| Crystal | Symmetry | Case | Method | Remark | Result |
|---|---|---|---|---|---|
| alpha-aluminium oxide | - | defect pair of substitutional Ca on the Al site and substitutional C on the Al site (CaAl–CAl), charge -2, atom: Ca with 6 O at 2.07 to 2.36 Å and 1 C at 2.79 Å, part of the defect | r2SCAN ΔSCF | such values missed their lab check, which had only other elements | ΔE_B(Ca 2p) relative to Ca_Al (q = -1) 0.23 eV; Ca 2p BE shift due to initial-state effects, relative to the Ca-on-Al defect at q = -1 0.29 eV; core-hole screening contribution to the Ca 2p binding-energy shift with respect to substitutional Ca_Al with charge -1 -0.06 eV |
| monoclinic zirconium oxide | P2₁/c | defect pair of substitutional Ti on the Zr site and substitutional Ca on the Zr site (TiZr–CaZr), charge -2, atom: Ca with 7 O at 2.22 to 2.43 Å, part of the defect | HSE06 ΔSCF on r2SCAN geometries | such values missed their lab check, which had only other elements | ΔE_B(Ca 2p) relative to Ca_Zr (q = -2) 0.27 eV |